Relaxed structures from a DFT study of these cases:
- tricarbonyl(cycloheptatriene)molybdenum adsorbed on a full inhibitor layer of ethanol (bound by EtOH → C2H5O* + ½ H2; 6.7 per nm²) on bare TiN(100)
- the reaction Mo(cht)(CO)3 → Mo(cht)(CO)2* + CO* (and then CO leaves to the gas; Mo(cht)(CO)3 = tricarbonyl(cycloheptatriene)molybdenum) at a full inhibitor layer of ethanol (bound by EtOH → C2H5O* + ½ H2; 6.7 per nm²) on bare TiN(100)
- the reaction Mo(cht)(CO)3 → C10H7MoO3* + H* (by C-H scission, on the surface's metal atoms; Mo(cht)(CO)3 = tricarbonyl(cycloheptatriene)molybdenum) at a full inhibitor layer of ethanol (bound by EtOH → C2H5O* + ½ H2; 6.7 per nm²) on bare TiN(100)
- the reaction [C2H5O]* + Mo(cht)(CO)3 → [C2H5O]Mo(cht)(CO)2* + CO (Mo(cht)(CO)3 = tricarbonyl(cycloheptatriene)molybdenum) at a full inhibitor layer of ethanol (bound by EtOH → C2H5O* + ½ H2; 6.7 per nm²) on bare TiN(100)
- tricarbonyl(cycloheptatriene)molybdenum adsorbed on a full inhibitor layer of ethanol (bound by EtOH → C2H5O* + ½ H2; 6.7 per nm²), less one molecule per cell, on bare TiN(100)
- the reaction Mo(cht)(CO)3 → Mo(cht)(CO)2* + CO* (and then CO leaves to the gas; Mo(cht)(CO)3 = tricarbonyl(cycloheptatriene)molybdenum) at a full inhibitor layer of ethanol (bound by EtOH → C2H5O* + ½ H2; 6.7 per nm²), less one molecule per cell, on bare TiN(100)
- the reaction Mo(cht)(CO)3 → C10H7MoO3* + H* (by C-H scission, on the surface's metal atoms; Mo(cht)(CO)3 = tricarbonyl(cycloheptatriene)molybdenum) at a full inhibitor layer of ethanol (bound by EtOH → C2H5O* + ½ H2; 6.7 per nm²), less one molecule per cell, on bare TiN(100)
- the reaction [C2H5O]* + Mo(cht)(CO)3 → [C2H5O]Mo(cht)(CO)2* + CO (Mo(cht)(CO)3 = tricarbonyl(cycloheptatriene)molybdenum) at a full inhibitor layer of ethanol (bound by EtOH → C2H5O* + ½ H2; 6.7 per nm²), less one molecule per cell, on bare TiN(100)

They can include metastable forms and reference structures, such as a clean host or a free molecule. Learned potentials proposed many of the starting structures, and made any amorphous part.

A slab (C22H55N80O11Ti80), relaxed in r2SCAN+rVV10 with the first 80 atoms held:
248
Lattice="13.3585 0 0 0 13.3585 0 0 0 25" pbc="T T F"
N 0 0 6
N 6.679 0 6
Ti 4.676 0.668 6
Ti 11.355 0.668 6
N 2.672 1.336 6
N 9.351 1.336 6
Ti 0.668 2.004 6
Ti 7.347 2.004 6
N 5.343 2.672 6
N 12.023 2.672 6
Ti 3.34 3.34 6
Ti 10.019 3.34 6
N 1.336 4.008 6
N 8.015 4.008 6
Ti 6.011 4.676 6
Ti 12.691 4.676 6
N 4.008 5.343 6
N 10.687 5.343 6
Ti 2.004 6.011 6
Ti 8.683 6.011 6
N 0 6.679 6
N 6.679 6.679 6
Ti 4.676 7.347 6
Ti 11.355 7.347 6
N 2.672 8.015 6
N 9.351 8.015 6
Ti 0.668 8.683 6
Ti 7.347 8.683 6
N 5.343 9.351 6
N 12.023 9.351 6
Ti 3.34 10.019 6
Ti 10.019 10.019 6
N 1.336 10.687 6
N 8.015 10.687 6
Ti 6.011 11.355 6
Ti 12.691 11.355 6
N 4.008 12.023 6
N 10.687 12.023 6
Ti 2.004 12.691 6
Ti 8.683 12.691 6
Ti 0 0 8.112
Ti 6.679 0 8.112
N 4.676 0.668 8.112
N 11.355 0.668 8.112
Ti 2.672 1.336 8.112
Ti 9.351 1.336 8.112
N 0.668 2.004 8.112
N 7.347 2.004 8.112
Ti 5.343 2.672 8.112
Ti 12.023 2.672 8.112
N 3.34 3.34 8.112
N 10.019 3.34 8.112
Ti 1.336 4.008 8.112
Ti 8.015 4.008 8.112
N 6.011 4.676 8.112
N 12.691 4.676 8.112
Ti 4.008 5.343 8.112
Ti 10.687 5.343 8.112
N 2.004 6.011 8.112
N 8.683 6.011 8.112
Ti 0 6.679 8.112
Ti 6.679 6.679 8.112
N 4.676 7.347 8.112
N 11.355 7.347 8.112
Ti 2.672 8.015 8.112
Ti 9.351 8.015 8.112
N 0.668 8.683 8.112
N 7.347 8.683 8.112
Ti 5.343 9.351 8.112
Ti 12.023 9.351 8.112
N 3.34 10.019 8.112
N 10.019 10.019 8.112
Ti 1.336 10.687 8.112
Ti 8.015 10.687 8.112
N 6.011 11.355 8.112
N 12.691 11.355 8.112
Ti 4.008 12.023 8.112
Ti 10.687 12.023 8.112
N 2.004 12.691 8.112
N 8.683 12.691 8.112
Ti 4.676 0.64 10.223
Ti 11.361 0.712 10.214
N 9.348 1.333 10.242
Ti 0.668 2.005 10.222
Ti 7.35 2.011 10.227
N 5.345 2.673 10.246
Ti 3.34 3.331 10.225
Ti 10.02 3.368 10.225
N 1.333 4.02 10.238
Ti 12.652 4.639 10.215
Ti 6.022 4.709 10.229
Ti 2.043 6.039 10.217
Ti 8.675 5.974 10.234
N 0.004 6.667 10.235
Ti 4.672 7.318 10.226
Ti 11.354 7.363 10.219
N 9.346 8.005 10.237
Ti 0.67 8.684 10.216
Ti 7.347 8.683 10.232
N 5.345 9.35 10.246
Ti 3.34 10.006 10.222
Ti 10.013 10.022 10.224
N 1.341 10.698 10.229
Ti 12.681 11.317 10.214
Ti 6.02 11.383 10.224
N 10.681 12.035 10.235
Ti 2.039 12.723 10.21
Ti 8.64 12.661 10.208
N 0.001 13.349 10.233
N 6.676 0.007 10.265
N 2.675 1.343 10.258
N 12.018 2.671 10.263
N 8.013 4.002 10.265
N 4.012 5.336 10.269
N 10.684 5.353 10.269
N 6.684 6.683 10.268
N 2.676 8.019 10.257
N 12.021 9.348 10.255
N 8.011 10.68 10.26
N 4.011 12.015 10.266
Ti 13.349 0.017 12.206
Ti 9.354 1.331 12.214
Ti 5.341 2.671 12.217
Ti 1.327 3.99 12.214
Ti 0.001 6.702 12.203
Ti 9.36 8.033 12.214
Ti 5.346 9.346 12.217
Ti 1.33 10.679 12.205
Ti 10.688 12.007 12.206
N 4.667 0.68 12.319
N 11.346 0.651 12.34
N 0.658 2.004 12.302
N 7.347 2.003 12.299
N 3.33 3.327 12.309
N 10.024 3.33 12.311
N 6.02 4.66 12.307
N 12.704 4.675 12.313
N 1.991 6.012 12.325
N 8.687 6.014 12.317
N 4.674 7.36 12.321
N 11.369 7.373 12.296
N 0.664 8.687 12.301
N 7.35 8.684 12.315
N 3.332 10.006 12.3
N 10.026 10.02 12.322
N 6.02 11.339 12.308
N 12.693 11.371 12.331
N 1.986 12.691 12.313
N 8.693 12.697 12.321
Ti 10.714 5.35 12.529
Ti 3.988 5.352 12.54
Ti 3.988 12.028 12.525
Ti 6.689 -0.001 12.584
Ti 2.668 1.342 12.566
Ti 12.013 2.662 12.609
Ti 8.018 3.985 12.624
Ti 6.701 6.669 12.58
Ti 2.669 8.028 12.571
Ti 12.033 9.362 12.562
Ti 8.008 10.688 12.588
O 10.799 5.609 14.347
O 3.982 11.821 14.341
O 6.632 0.087 14.379
O 2.511 1.288 14.39
O 12.024 2.634 14.408
O 8.048 3.892 14.409
O 4.026 5.154 14.36
O 6.671 6.774 14.392
O 2.533 7.994 14.395
O 12.179 9.469 14.396
O 8.1 10.59 14.392
H 4.51 3.185 14.676
H 10.608 7.621 14.684
H 4.347 9.829 14.665
H 0.015 4.866 14.944
H 0.624 0.749 14.987
H 1.939 6.154 15.043
H 0.738 9.835 15.031
H 13.02 11.248 14.973
H 1.862 12.822 15.04
H 1.129 3.465 15.066
C 4.664 4.18 15.14
C 10.309 6.662 15.137
H 0.679 7.418 15.067
C 1.682 0.53 15.23
H 4.84 0.594 15.217
H 5.743 4.383 15.155
H 9.21 6.618 15.154
H 4.928 7.428 15.234
H 6.249 8.616 15.171
H 8.471 8.771 15.245
H 9.845 9.886 15.199
C 13.062 10.175 15.224
C 4.508 10.808 15.152
C 1.75 7.211 15.26
H 5.592 10.962 15.257
C 5.912 0.716 15.408
H 6.142 1.79 15.376
C 6.012 7.556 15.354
C 8.761 9.826 15.365
C 0.291 3.994 15.538
H 9.699 4.205 15.529
C 12.446 3.082 15.661
C 8.638 4 15.676
H 8.795 1.868 15.947
H 11.62 3.625 16.138
H 8.191 4.863 16.187
H 12.675 2.21 16.289
H 2.746 10.594 16.361
C 8.464 2.747 16.506
H 3.03 3.883 16.512
C 4.091 4.132 16.543
H 0.624 4.339 16.521
C 10.87 6.61 16.545
H 11.962 6.618 16.515
C 3.814 10.779 16.499
C 1.951 0.843 16.689
C 2.077 7.498 16.711
C 12.718 9.98 16.688
C 6.286 0.144 16.76
H 7.427 2.6 16.806
C 6.447 7.173 16.755
C 8.406 10.305 16.759
H 6.051 12.441 16.808
H 3 0.652 16.921
H 1.735 1.888 16.915
H 6.232 6.121 16.947
H 3.134 7.301 16.899
H 7.519 7.335 16.89
H 7.335 10.202 16.943
H 11.706 10.337 16.89
H 8.673 11.356 16.878
H 7.353 0.262 16.952
H 4.207 5.096 17.04
H 1.869 8.536 16.969
H 12.772 8.925 16.959
H 3.936 11.729 17.021
H 4.606 3.37 17.135
H 10.545 5.711 17.071
H 10.538 7.482 17.114
H 4.221 9.98 17.124
H 1.333 0.212 17.333
H 0.055 10.537 17.32
H 9.07 2.826 17.413
H 1.485 6.853 17.366
H 5.915 7.775 17.497
H 8.941 9.719 17.511
H 5.734 0.658 17.553

A slab (C32H63MoN80O14Ti80), relaxed in r2SCAN+rVV10 with the first 80 atoms held:
270
Lattice="13.3585 0 0 0 13.3585 0 0 0 30" pbc="T T F"
N 0 0 6
N 6.679 0 6
Ti 4.676 0.668 6
Ti 11.355 0.668 6
N 2.672 1.336 6
N 9.351 1.336 6
Ti 0.668 2.004 6
Ti 7.347 2.004 6
N 5.343 2.672 6
N 12.023 2.672 6
Ti 3.34 3.34 6
Ti 10.019 3.34 6
N 1.336 4.008 6
N 8.015 4.008 6
Ti 6.011 4.676 6
Ti 12.691 4.676 6
N 4.008 5.343 6
N 10.687 5.343 6
Ti 2.004 6.011 6
Ti 8.683 6.011 6
N 0 6.679 6
N 6.679 6.679 6
Ti 4.676 7.347 6
Ti 11.355 7.347 6
N 2.672 8.015 6
N 9.351 8.015 6
Ti 0.668 8.683 6
Ti 7.347 8.683 6
N 5.343 9.351 6
N 12.023 9.351 6
Ti 3.34 10.019 6
Ti 10.019 10.019 6
N 1.336 10.687 6
N 8.015 10.687 6
Ti 6.011 11.355 6
Ti 12.691 11.355 6
N 4.008 12.023 6
N 10.687 12.023 6
Ti 2.004 12.691 6
Ti 8.683 12.691 6
Ti 0 0 8.112
Ti 6.679 0 8.112
N 4.676 0.668 8.112
N 11.355 0.668 8.112
Ti 2.672 1.336 8.112
Ti 9.351 1.336 8.112
N 0.668 2.004 8.112
N 7.347 2.004 8.112
Ti 5.343 2.672 8.112
Ti 12.023 2.672 8.112
N 3.34 3.34 8.112
N 10.019 3.34 8.112
Ti 1.336 4.008 8.112
Ti 8.015 4.008 8.112
N 6.011 4.676 8.112
N 12.691 4.676 8.112
Ti 4.008 5.343 8.112
Ti 10.687 5.343 8.112
N 2.004 6.011 8.112
N 8.683 6.011 8.112
Ti 0 6.679 8.112
Ti 6.679 6.679 8.112
N 4.676 7.347 8.112
N 11.355 7.347 8.112
Ti 2.672 8.015 8.112
Ti 9.351 8.015 8.112
N 0.668 8.683 8.112
N 7.347 8.683 8.112
Ti 5.343 9.351 8.112
Ti 12.023 9.351 8.112
N 3.34 10.019 8.112
N 10.019 10.019 8.112
Ti 1.336 10.687 8.112
Ti 8.015 10.687 8.112
N 6.011 11.355 8.112
N 12.691 11.355 8.112
Ti 4.008 12.023 8.112
Ti 10.687 12.023 8.112
N 2.004 12.691 8.112
N 8.683 12.691 8.112
Ti 4.676 0.636 10.217
N 9.35 1.333 10.206
Ti 0.671 1.999 10.224
N 5.35 2.671 10.243
Ti 3.332 3.335 10.212
N 1.325 4.018 10.237
Ti 12.647 4.647 10.234
Ti 6.012 4.713 10.22
Ti 2.041 6.036 10.209
Ti 8.676 5.967 10.229
N 0.001 6.668 10.231
Ti 4.662 7.32 10.218
Ti 11.353 7.364 10.217
N 9.345 8.009 10.234
Ti 0.67 8.682 10.212
Ti 7.342 8.674 10.227
N 5.346 9.35 10.242
Ti 3.345 10.011 10.22
Ti 10.013 10.041 10.223
N 1.338 10.698 10.231
Ti 12.668 11.33 10.214
Ti 6.031 11.381 10.221
Ti 2.046 12.717 10.207
Ti 8.671 12.681 10.246
N 13.356 13.352 10.242
N 6.684 0.006 10.263
Ti 11.327 0.703 10.263
N 2.676 1.34 10.252
Ti 7.382 2.001 10.254
N 12.018 2.668 10.29
Ti 10.015 3.343 10.271
N 8.01 4.001 10.27
N 4.008 5.337 10.259
N 10.683 5.348 10.273
N 6.678 6.682 10.263
N 2.674 8.021 10.255
N 12.02 9.352 10.252
N 8.013 10.679 10.257
N 4.017 12.013 10.266
N 10.684 12.036 10.254
Ti 0 0.015 12.221
Ti 5.343 2.67 12.206
Ti 1.328 3.991 12.212
Ti 13.356 6.691 12.202
Ti 9.352 8.028 12.203
Ti 5.343 9.349 12.21
Ti 1.339 10.681 12.202
N 4.684 0.672 12.293
N 11.38 0.66 12.343
Ti 9.351 1.345 12.293
N 0.669 2.002 12.321
N 7.311 2.021 12.305
N 3.333 3.331 12.288
N 10.034 3.367 12.346
N 5.992 4.672 12.301
N 1.985 6.012 12.299
N 8.673 6.022 12.303
N 4.656 7.361 12.307
N 11.366 7.377 12.287
N 0.67 8.685 12.285
N 7.341 8.672 12.305
N 3.335 10.006 12.311
N 10.025 10.004 12.314
N 6.028 11.33 12.31
N 12.715 11.365 12.306
Ti 10.699 12.007 12.334
N 1.996 12.686 12.317
N 8.677 12.667 12.305
N 12.708 4.676 12.366
Ti 2.684 1.339 12.538
Ti 12.034 2.644 12.514
Ti 3.974 5.346 12.548
Ti 10.689 5.357 12.533
Ti 12.035 9.361 12.543
Ti 4.002 12.025 12.544
Ti 7.988 4.019 12.606
Ti 6.667 6.676 12.577
Ti 2.666 8.023 12.563
Ti 8.021 10.669 12.619
Ti 6.693 13.337 12.564
O 2.702 1.309 14.34
O 10.702 5.686 14.34
O 12.211 9.461 14.349
O 4.046 11.839 14.348
O 6.67 0.101 14.374
C 9.203 1.548 14.397
O 7.906 4.054 14.402
O 3.919 5.158 14.359
O 6.643 6.789 14.378
O 2.473 7.928 14.385
O 8.132 10.532 14.402
O 10.771 12.092 14.43
O 12.102 2.448 14.619
H 4.435 9.865 14.749
H 4.036 3.159 14.796
H 12.282 4.497 14.818
H 11.289 7.595 14.806
H 1.282 3.473 14.893
H 1.722 6.102 14.894
H 0.544 7.445 14.903
H 4.982 1.04 15.027
H 9.573 7.254 15.022
H 6.785 8.736 14.969
H 6.467 2.017 15.058
H 5.52 4.11 15.057
C 10.588 6.827 15.143
H 0.758 9.687 15.064
H 13.101 11.143 15.095
C 6.055 1.014 15.248
C 4.429 4.119 15.162
C 1.585 7.158 15.156
C 4.494 10.856 15.238
H 2.133 12.907 15.203
C 11.097 12.99 15.176
C 13.095 10.057 15.258
H 9.949 10.198 15.27
C 2.091 0.625 15.397
H 1.035 0.92 15.412
C 12.52 3.595 15.374
C 6.671 7.736 15.407
O 9.073 1.81 15.503
H 8.491 5.663 15.471
C 8.891 10.213 15.541
H 5.55 11.049 15.474
C 8.374 4.589 15.608
H 4.534 7.757 15.686
C 0.619 3.584 15.761
H 9.366 4.171 15.807
H 8.625 9.206 15.877
H 7.562 7.544 16.024
Mo 11.585 1.044 16.201
H 2.584 10.671 16.213
H 11.898 3.657 16.286
H 0.859 4.531 16.252
C 5.443 7.69 16.285
H 8.786 12.217 16.263
H 0.856 2.777 16.452
C 3.629 10.831 16.484
C 4.032 4.28 16.616
C 10.844 6.537 16.613
C 1.821 7.354 16.641
C 8.613 11.211 16.641
H 3.794 0.61 16.699
C 6.29 0.63 16.696
C 2.764 0.955 16.713
H 2.95 4.24 16.729
H 6.535 4.912 16.685
C 12.679 9.734 16.679
C 7.452 4.339 16.783
H 11.877 6.208 16.76
H 12.624 8.654 16.815
C 12.983 13.265 16.811
H 7.355 0.616 16.923
H 2.771 2.029 16.885
H 7.198 3.283 16.879
H 5.415 6.769 16.863
H 2.802 6.972 16.92
H 1.767 8.409 16.91
H 11.694 10.162 16.885
H 5.883 12.998 16.903
H 4.375 5.23 17.02
H 10.183 5.764 17
H 5.477 8.525 16.989
H 7.576 11.144 16.976
H 3.696 11.776 17.023
H 4.472 3.478 17.213
H 1.064 6.815 17.219
H 10.693 7.447 17.197
H 3.935 10.026 17.153
O 0.417 12.499 17.202
H 5.806 1.347 17.364
H 0.03 10.146 17.395
H 2.255 0.465 17.541
H 9.268 11.032 17.499
H 9.295 0.263 17.667
H 7.952 4.659 17.702
C 10.171 0.836 17.938
H 8.871 2.51 18.218
C 11.334 0.111 18.307
C 9.907 2.208 18.321
H 11.244 12.387 18.279
H 12.792 3.979 18.626
C 10.785 3.185 18.671
C 12.224 3.064 18.78
H 10.38 4.183 18.809
C 12.904 1.938 19.062
H 0.631 1.97 19.059
C 12.241 0.64 19.411
H 12.998 13.251 19.643
H 11.627 0.778 20.312

A slab (C31H63MoN80O13Ti80), relaxed in r2SCAN+rVV10 with the first 80 atoms held:
268
Lattice="13.3585 0 0 0 13.3585 0 0 0 30" pbc="T T F"
N 0 0 6
N 6.679 0 6
Ti 4.676 0.668 6
Ti 11.355 0.668 6
N 2.672 1.336 6
N 9.351 1.336 6
Ti 0.668 2.004 6
Ti 7.347 2.004 6
N 5.343 2.672 6
N 12.023 2.672 6
Ti 3.34 3.34 6
Ti 10.019 3.34 6
N 1.336 4.008 6
N 8.015 4.008 6
Ti 6.011 4.676 6
Ti 12.691 4.676 6
N 4.008 5.343 6
N 10.687 5.343 6
Ti 2.004 6.011 6
Ti 8.683 6.011 6
N 0 6.679 6
N 6.679 6.679 6
Ti 4.676 7.347 6
Ti 11.355 7.347 6
N 2.672 8.015 6
N 9.351 8.015 6
Ti 0.668 8.683 6
Ti 7.347 8.683 6
N 5.343 9.351 6
N 12.023 9.351 6
Ti 3.34 10.019 6
Ti 10.019 10.019 6
N 1.336 10.687 6
N 8.015 10.687 6
Ti 6.011 11.355 6
Ti 12.691 11.355 6
N 4.008 12.023 6
N 10.687 12.023 6
Ti 2.004 12.691 6
Ti 8.683 12.691 6
Ti 0 0 8.112
Ti 6.679 0 8.112
N 4.676 0.668 8.112
N 11.355 0.668 8.112
Ti 2.672 1.336 8.112
Ti 9.351 1.336 8.112
N 0.668 2.004 8.112
N 7.347 2.004 8.112
Ti 5.343 2.672 8.112
Ti 12.023 2.672 8.112
N 3.34 3.34 8.112
N 10.019 3.34 8.112
Ti 1.336 4.008 8.112
Ti 8.015 4.008 8.112
N 6.011 4.676 8.112
N 12.691 4.676 8.112
Ti 4.008 5.343 8.112
Ti 10.687 5.343 8.112
N 2.004 6.011 8.112
N 8.683 6.011 8.112
Ti 0 6.679 8.112
Ti 6.679 6.679 8.112
N 4.676 7.347 8.112
N 11.355 7.347 8.112
Ti 2.672 8.015 8.112
Ti 9.351 8.015 8.112
N 0.668 8.683 8.112
N 7.347 8.683 8.112
Ti 5.343 9.351 8.112
Ti 12.023 9.351 8.112
N 3.34 10.019 8.112
N 10.019 10.019 8.112
Ti 1.336 10.687 8.112
Ti 8.015 10.687 8.112
N 6.011 11.355 8.112
N 12.691 11.355 8.112
Ti 4.008 12.023 8.112
Ti 10.687 12.023 8.112
N 2.004 12.691 8.112
N 8.683 12.691 8.112
Ti 4.674 0.635 10.221
Ti 11.358 0.694 10.234
N 9.351 1.335 10.243
Ti 0.674 1.998 10.224
Ti 7.351 2.008 10.226
N 5.345 2.671 10.243
Ti 3.34 3.33 10.219
Ti 10.021 3.369 10.228
N 1.331 4.018 10.233
Ti 6.016 4.711 10.225
Ti 12.652 4.651 10.225
Ti 2.043 6.037 10.209
Ti 8.672 5.968 10.232
N 0.002 6.671 10.228
Ti 4.666 7.319 10.221
Ti 11.349 7.36 10.217
N 9.344 8.009 10.236
Ti 0.669 8.684 10.214
Ti 7.345 8.68 10.232
N 5.345 9.349 10.245
Ti 3.344 10.009 10.223
Ti 10.018 10.038 10.225
N 1.338 10.699 10.234
Ti 12.669 11.33 10.216
Ti 6.024 11.382 10.223
N 10.683 12.036 10.238
Ti 2.037 12.72 10.216
Ti 8.658 12.658 10.215
N 0.002 13.351 10.242
N 6.68 0.006 10.257
N 2.677 1.339 10.256
N 12.021 2.67 10.28
N 8.01 3.999 10.265
N 4.01 5.335 10.263
N 10.682 5.351 10.271
N 6.68 6.683 10.269
N 2.674 8.021 10.257
N 12.02 9.35 10.252
N 8.012 10.678 10.26
N 4.012 12.013 10.268
Ti 13.348 0.022 12.23
Ti 9.359 1.341 12.217
Ti 5.335 2.67 12.213
Ti 1.341 3.987 12.204
Ti 13.354 6.694 12.198
Ti 9.355 8.032 12.207
Ti 5.343 9.344 12.215
Ti 1.336 10.681 12.206
N 4.681 0.673 12.306
N 11.353 0.684 12.321
N 0.669 2.005 12.32
N 7.345 2.004 12.298
N 3.332 3.327 12.296
N 10.026 3.332 12.341
N 6.003 4.667 12.307
N 12.702 4.681 12.328
N 1.987 6.008 12.303
N 8.678 6.008 12.307
N 4.662 7.36 12.316
N 11.364 7.371 12.289
N 0.667 8.687 12.292
N 7.347 8.68 12.313
N 3.333 10.003 12.312
N 10.023 10.009 12.317
N 6.027 11.333 12.307
N 12.707 11.367 12.313
Ti 10.687 12.007 12.303
N 1.993 12.686 12.324
N 8.683 12.697 12.297
Ti 12.03 2.671 12.479
Ti 3.979 5.351 12.545
Ti 10.686 5.352 12.532
Ti 4.003 12.025 12.542
Ti 2.675 1.331 12.554
Ti 7.999 3.98 12.61
Ti 6.684 6.667 12.574
Ti 2.664 8.02 12.567
Ti 12.033 9.363 12.555
Ti 8.014 10.68 12.61
Ti 6.705 13.353 12.566
O 10.7 5.648 14.343
O 6.69 0.099 14.367
O 2.651 1.283 14.373
O 7.931 3.884 14.41
O 3.951 5.142 14.364
O 6.7 6.796 14.376
O 2.469 7.902 14.389
O 12.181 9.438 14.364
O 8.126 10.598 14.4
O 4.043 11.817 14.35
O 10.746 12.203 14.39
H 12.794 4.634 14.55
O 12.206 2.649 14.596
H 4.297 3.144 14.657
H 4.435 9.827 14.687
H 10.957 7.639 14.756
H 1.695 6.072 14.856
H 0.536 7.431 14.905
H 5.655 4.239 15.023
H 9.312 7.002 14.969
H 6.644 8.742 15.002
C 11.302 13.117 14.955
H 4.993 0.983 15.073
C 4.569 4.118 15.103
C 10.382 6.776 15.111
C 1.575 7.124 15.145
H 0.726 9.669 15.083
H 2.055 12.845 15.148
H 6.485 1.945 15.203
H 1.459 3.281 15.172
C 4.508 10.807 15.201
H 13.04 11.101 15.191
C 6.064 0.935 15.306
C 12.717 3.819 15.265
C 13.057 10.008 15.299
C 2.024 0.556 15.386
H 0.953 0.847 15.404
C 6.644 7.726 15.42
H 8.948 9.018 15.399
H 9.906 10.489 15.39
H 5.569 10.99 15.418
C 8.887 10.11 15.475
C 8.354 4.416 15.635
H 8.15 5.49 15.627
H 9.438 4.289 15.678
H 4.522 7.546 15.719
C 0.7 3.574 15.905
Mo 11.907 1.096 16.049
H 11.985 4.14 16.008
H 7.559 7.632 16.025
H 2.623 10.576 16.212
C 5.441 7.499 16.302
H 1.028 4.49 16.401
C 3.673 10.741 16.465
H 3.046 4.033 16.624
C 4.128 4.096 16.554
C 10.673 6.588 16.591
C 1.82 7.272 16.634
C 6.272 0.421 16.716
H 3.71 0.529 16.7
C 2.663 0.823 16.732
H 0.657 2.789 16.668
H 11.736 6.386 16.746
C 12.656 9.602 16.703
H 9.199 1.081 16.764
C 7.684 3.793 16.844
H 5.512 6.519 16.771
H 12.61 8.516 16.777
C 8.271 10.508 16.8
H 5.823 12.793 16.838
H 7.335 0.335 16.947
H 7.819 2.713 16.876
H 6.619 4.008 16.867
H 2.782 6.836 16.904
H 1.819 8.323 16.927
H 11.671 10.008 16.946
H 7.266 10.096 16.913
H 8.199 11.594 16.868
H 2.615 1.88 16.985
H 10.1 5.77 17.029
H 3.744 11.67 17.029
C 12.9 13.117 17.007
H 4.55 3.222 17.055
H 10.187 3.286 17.064
H 4.45 4.987 17.09
H 10.425 7.505 17.131
H 5.412 8.252 17.093
H 4.002 9.919 17.102
H 1.038 6.76 17.2
C 10.135 1.162 17.302
H 5.823 1.101 17.444
H 0.011 9.976 17.435
H 10.366 12.427 17.439
H 2.169 0.25 17.515
C 10.659 2.464 17.587
H 8.887 10.144 17.627
O 0.198 12.352 17.591
H 8.126 4.214 17.752
C 10.807 13.356 17.794
H 12.127 3.807 18.193
C 11.803 2.775 18.295
C 11.27 13.213 19.244
C 12.553 2.024 19.276
H 11.61 12.185 19.398
C 12.334 0.777 19.727
H 0.031 2.566 19.707
H 10.373 13.322 19.87
H 13.004 0.386 20.485
